- a-InGaZnO4 (low density, 4.75 g/cc), 9 non-hydroxyl O atoms (those within 4 Å of the defect) at interstitial H (charge +1; as a hydroxyl; nearest metals Ga at 2.4 Å, Zn at 2.6 Å, Ga at 3.2 Å, In at 3.2 Å and Ga at 3.4 Å): DFT-r2SCAN (remark: not checked against measurements; a learned potential made the glass; includes a lasting rearrangement of the glass; without the cell's charged background, about 0.2 eV higher per unit of positive charge) mean initial-state O 1s binding-energy shift (relative to the same atoms without the defect) 0.06 eV